First-principles data

We ran PBE0-D3(BJ)/SMD//B3LYP-D4 on the aqueous cleavage of the Ge-Si bond of GeH-Si at a corner of a ten-atom cage cut from silicon and capped with H, as on a (111) face, with Si elsewhere (a cluster model of SiGe) by water (3 further explicit waters, in pure water, direct path with no adduct) (remark: this method missed its lab check; in ωB97M-V/SMD it lies below a neighboring minimum, so is no barrier from that side) and found that its ΔG(separated reactants → TS2) at 25 °C (H transfer) is 171.3 kJ/mol.

When a vacancy on the lanthanum sublattice in rhombohedral lanthanum aluminate (in its lowest form at each charge) is calculated with DFT-HSE06 (remark: rough, as the host's stress is far from linear; it may have changed its form; not checked against measurements), the ΔE_form (-2% biaxial strain, (001) plane, q = -3, EF at VBM) is -121 meV.

When a C atom (bonded to 3 H and Ga; C-Ga 1.95 Å) of intact adsorbed GaMe3 on clean surface of InGaZnO4 in the amorphous phase (coverage 0.86 per nm²) is calculated with r²SCAN on r²SCAN+rVV10 geometries (remark: one small patch, and a learned potential made the glass; at best metastable, as a reacted form is lower), the ground-state q_Bader(C) is -0.38 e, the Bader charge on C in the core-hole state, including the charge of the hole is -1.20 e and the adsorbate's uptake of Bader electrons in response to core ionisation (overstates the charge transfer) is 0.17.

When the isolated neutral H–Hf diatomic system (lowest electronic state found, head-on collision, by centre-of-mass energy) is calculated with scalar-relativistic PBE0 (remark: not checked against measurements; lacks spin-orbit coupling, which matters here), the r_min at 1 eV is 1.244 angstrom, the r_min at 3 eV is 1.155 angstrom, the r_min at 10 eV is 0.977 angstrom, the r_min at 30 eV is 0.764 angstrom and the r_min at 100 eV is 0.540 angstrom.

We ran optB88-vdW//rev-vdW-DF2 on the reaction IrO(Cp)* → Ir(Cp)* + O* on Ir(111) (remark: this method puts whole depositions too far uphill) and found that its ΔE of reaction with adsorbates at infinite separation is -0.25 eV.

We ran a collision-limit estimate on PBE0-D3(BJ) on the gas-phase reaction PMe2(nPr) → PMe2 + nPr (remark: not checked against measurements) and found that its log10(k∞,max/s⁻¹) at 200 °C is -11.8, its log10(k∞,max/s⁻¹) at 300 °C is -6.3 and its log10(k∞,max/s⁻¹) at 400 °C is -2.4.

We ran detailed balance with unit sticking on optB88-vdW//rev-vdW-DF2 on adsorbed SiH2Cl2 on Si-terminated NbSi2(10-12) (remark: the same calculation in rev-vdW-DF2 missed its lab check on binding energies; some starts fell apart, so it may be short-lived) and found that its log10 k_des (s⁻¹) at 200 °C is 8.7, its log10 k_des (s⁻¹) at 300 °C is 10.1 and its log10 k_des (s⁻¹) at 400 °C is 11.0.

When polar o-ZrO2 with 6.25% of the cations replaced by Ca and 3.12% of the O sites left vacant as compensation (stress-free, one quasi-random Zr30Ca2O62 cell, lowest unconstrained path found for polarization reversal in 32 formula units) is calculated with r²SCAN+rVV10 (remark: not checked against measurements; the polar phase is strongly distorted), the transition-state energy for polarization switching, relative to the initial polar state is 20.8 meV per formula unit.

We ran DFT-r2SCAN on Zr at the Cu(111)/α-quartz SiO2(0001) coincidence interface with O-terminated SiO2 (substituting on the most compressed Cu site, one solute atom per 0.66 nm², matched at 4:1 surface cells, rotated by 0°, SiO2 strained by 2.8% and 2.8%) (remark: not checked against measurements; an idealized interface, with no sites tried inside the SiO2) and found that its segregation energy ΔE_seg from a bulk Cu substitutional site (negative if bound) is -0.13 eV.

We ran scalar-relativistic r²SCAN on the isolated neutral Cl–Y diatomic system (lowest electronic state found, relative to the separate atoms) (remark: not checked against measurements) and found that its interaction energy at a separation of 1.8 Å is 0.105 eV, its interaction energy at a separation of 2 Å is -3.451 eV and its interaction energy at a separation of 2.2 Å is -4.821 eV.

We ran rev-vdW-DF2 on the decomposition of surface-bound MoCl4 to surface-bound MoCl3 and Cl on Mo(110) already carrying 8.0 Cl adatoms per nm² (1.12 nm² cell) (remark: this method missed its lab check on clean surfaces' barriers; the barrier may be far too high, as the path may not begin at the reactant's lowest pose; any barrier to entering the layer is left out) and found that its transition-state energy relative to the gas-phase reactant is -0.32 eV.

When the reaction SiCl2(g) + Cl* → SiCl3* (insertion in a surface bond) at a surface Si atom on chlorine-covered silicon (001)-2×1 surface with its in-plane lattice parameter changed by −3.0% (2.22 nm² cell) is calculated with r²SCAN+rVV10, the d_Si-Si (new bond, final state) is 2.36 angstrom and the Si-Cl internuclear distance across the new bond in the optimized product structure is 2.04 angstrom.

When Al substituting for Co at the coincidence interface of Si-terminated CoSi2(111) with Ti(0001) (one solute atom per 0.86 nm², matched at 7:12 surface cells, rotated by 10.9°, Ti strained by -2.2% and -2.2%) is calculated with DFT-PBEsol (remark: not checked against measurements; an idealized interface, with no sites tried inside the Ti; the partner has distorted; the interface was relaxed in a higher electronic state), the impurity segregation energy at the most favourable site with respect to a substitutional lattice site in bulk CoSi2 (negative = exothermic) is -0.68 eV.

We ran r²SCAN+rVV10//rev-vdW-DF2 on the reaction Ni(acac)2(g) + 2/3 Si3H8(g) → NiSi2(s) + 2 CH3C(O)CHCCH2(g) + 5/3 H2(g) + 2 H2O(g) (acac: acetylacetonate) (remark: this method missed its lab check, putting depositions too far uphill) and found that its reaction energy (electronic) is 2.26 eV, its reaction free energy at 200 °C with each gas at 1 bar is -0.80 eV, its reaction free energy at 300 °C with each gas at 1 bar is -1.39 eV and its reaction free energy at 400 °C with each gas at 1 bar is -1.99 eV.

We ran DFT-r2SCAN on an In atom (bonded to 6 O; 3.16 Å from the defect) at interstitial H (charge -1; as a hydroxyl; nearest metals In at 2.6 Å, In at 2.7 Å, In at 2.7 Å, In at 3.2 Å and In at 3.2 Å) in In2O3 (amorphous) (remark: such values missed their lab check, which had only other elements; a learned potential made the glass; it may ionize in a larger cell; metals trap two of the electrons, and in HSE06 such forms are almost never as stable as charge +1; includes a lasting rearrangement of the glass) and found that its ¹¹⁵In quadrupolar coupling constant C_Q is -130 MHz and its quadrupole asymmetry parameter η is 0.49.

We ran DFT-r2SCAN on an added Ca atom in a-AlN (charge +2, mean over cells' lowest sites) (remark: this method missed its lab check; a learned potential made the glass) and found that its d_min(Ca–X), X = any neighbouring atom is 2.34 angstrom.

We ran rev-vdW-DF2 on MoI4 (molybdenum tetraiodide) in Cmc21 (remark: open d shells are described poorly without a U; only collinear orders in a small cell were searched) and found that its total magnetic moment per formula unit is 0.00 μ_B and its maximum magnetic moment on an individual atom is 0.85 μ_B.

When the bcc Mo(110) / fcc Al(111) junction (listed from the bottom up, strained by up to 1.7%, each crystal's close-packed rows turned from the last one's by 12°) is calculated with r²SCAN + Landauer transport (remark: this method missed its lab check; an idealized interface), the RA product is 1.26 fΩ m², the mean electron reflectance for upward incidence from the lower Mo is 57.6 %, the average electron reflection coefficient, incident from the top Al is 64.9 % and the G/A (Landauer) is 0.4877 ×10¹⁵ S/m².

We ran DFT (LDA) on wz-GaN:Ca,Nb with 33.3% Ca and 16.7% Nb as percentages of all cation sites (stress-free, one quasi-random Ga24Ca16Nb8N48 cell, single domain) (remark: the same calculation in r2SCAN+rVV10 missed its lab check; uncertain, as one strain is very soft) and found that its piezoelectric charge constant d31 is -10.8 pm/V and its piezoelectric charge constant d15 is -7.7 pm/V.

We ran transition-state theory on optB88-vdW//r²SCAN+rVV10 on TiCl4 adsorbed on amorphous Al2O3 with 7.2 OH per nm² (1.11 nm² cell) (remark: not checked against measurements; one patch of a glass that a learned potential made; the slab has a lower form) and found that its Arrhenius parameter Ea of molecular desorption at 250 °C is 1.40 eV, its log10 k_des (k_des in s⁻¹) for desorption of the intact molecule at 150 °C is 1.1, its log10 k_des (k_des in s⁻¹) for desorption of the intact molecule at 250 °C is 4.3, its log10 k_des (k_des in s⁻¹) for desorption of the intact molecule at 350 °C is 6.5 and its log10 k_des (k_des in s⁻¹) for desorption of the intact molecule at 450 °C is 8.0.

When the gas-phase reaction Sb(NEt2)3 → SbH(NEt2)2 + EtN=CHMe is calculated with r²SCAN-D4//PBE0-D3(BJ) (remark: not checked against measurements), the one-step activation enthalpy at 298 K is 223.5 kJ/mol.

When hydrolysis of the Ge–Si bond in the SiGe cluster model Ge(SiH3)2F-SiH3 by H2O in aqueous solution (3 further explicit waters, in pure water, associative path) is calculated with ωB97M-V/SMD//B3LYP-D4 (remark: this method missed its lab check; no saddle was found, so a constrained structure stands in for it), the free energy of the Ge–O bond-forming transition state TS1 relative to the isolated reactants at 25 °C is 29.6 kJ/mol.

When the gas-phase reaction Al(N(CH3)2)2(acac) → Al(N(CH3)2)(CH3N)(acac) + CH3 (acac: acetylacetonate) is calculated with RPBE//PBE0-D3(BJ) (remark: not checked against measurements), the enthalpy of reaction at 298 K is 309.0 kJ/mol.

We ran DFT-r2SCAN on the Σ43 (335)[1-10] symmetric tilt grain boundary in fcc Cu and found that its nearest-neighbor Cu-Cu distance (shortest) is 2.37 angstrom.

When the acid-hydrolytic rupture of the Si–N linkage of Si(NHSiH3)2(NH2)-NH2 (a molecular model of silicon nitride) by H3O⁺ in aqueous media (3 further explicit waters, etchant at 1 mol/L, associative path) is calculated with PBE0-D3(BJ)/SMD//B3LYP-D4 (remark: this method missed its lab check), the free energy of the product complex with respect to the isolated reactants at 25 °C is -90.9 kJ/mol.

When the reaction between RuCl4 and SiI3 adsorbates giving surface-bound RuCl3 and SiClI3 on the (110) face of CsCl-type RuSi terminated by both ruthenium and silicon is calculated with harmonic transition-state theory on rev-vdW-DF2 (remark: this method missed its lab check on barriers; the path may rise further; only an estimate, as no saddle converged; further bonds break past the saddle), the common logarithm of the rate constant of the forward reaction in s⁻¹ per site, at 200 °C and unit coverages is 0.1, the common logarithm of the rate constant of the forward reaction in s⁻¹ per site, at 300 °C and unit coverages is 2.5, the common logarithm of the rate constant of the forward reaction in s⁻¹ per site, at 400 °C and unit coverages is 4.2 and the log10 of the reverse rate constant in s⁻¹ at 300 °C, per site at unit coverages is 13.1.

We ran ωB97M-V/SMD//B3LYP-D4 on the aqueous cleavage of the Ge-O bond of GeH2(GeH3)-OH (a cluster model of germanium) by HCl (3 further explicit waters, etchant at 1 mol/L, its parts already together, associative path) (remark: this method missed its lab check) and found that its largest free energy barrier at 25 °C measured from the reactants or any preceding minimum is 23.8 kJ/mol and its base-10 logarithm of the per-bond Eyring rate in s⁻¹ at 25 °C and a pre-associated etchant concentration of 1 mol L⁻¹ is 8.6.

We ran HSE06-D3(BJ)//r²SCAN+rVV10 on the reaction O-Hf(OEt)3* → O-Hf(OH)(OEt)2* + CH2=CH2 (alkene elimination; following O-H* + Hf(OEt)4 → O-Hf(OEt)3* + EtOH; the grafted Hf is bonded to one O and one OH of the surface) on α-cristobalite SiO2(101) with single silanols (one OH per surface Si) at 4.9 per nm² (1.63 nm² cell) (remark: not checked against measurements) and found that its overall reaction energy, products separated is 0.99 eV, its overall reaction energy to separated products, best site found is 0.91 eV, its energy change of reaction up to the adsorbed products is 0.62 eV and its desorption energy of the gaseous product is 0.37 eV.

When rock salt yttrium antimonide in Fm-3m (r2SCAN structure) is calculated with DFT-r2SCAN (remark: without dispersion, so weakly bound layers or chains may lie too far apart), the mean Fermi velocity vF is 7.05 ×10⁵ m/s.

We ran DFT-r2SCAN on a near-interfacial (V_O + H) defect in the a-Al2O3/bixbyite In2O3(001) heterostructure (5.2 Å into the amorphous Al2O3 from interface 1) (remark: one site in one model; a nearby site is lower; a lower state of another sort isn't counted; a lower structure may be missing; the passivant doesn't stay bonded at the defect; binding against interstitial H probably comes from the glass's unlike sites, not an attraction; includes a wider rearrangement of the stack; not checked against measurements) and found that its binding energy (positive if bound) relative to interstitial H 4.9 Å into the amorphous Al2O3 (Fermi level at mid-gap of bixbyite In2O3) is 3.71 eV.

We ran optB88-vdW on WSe2 in P63/mmc (2H polytype, in tension along [0001], other stresses relaxed) (remark: the same calculation in r2SCAN+rVV10 missed its lab check) and found that its ideal tensile strength (first maximum of the true stress) is 1.76 GPa.

We ran PBE0-D3(BJ) on gaseous LiF and found that its dipole moment μ is 6.25 D, its HOMO energy level is -7.91 eV, its computed HOMO-LUMO energy gap is 6.85 eV, its ZPVE is 5.4 kJ/mol, its S⦵(298 K) is 200 J/(mol K) and its harmonic IR peak position of the most intense band is 907 cm-1.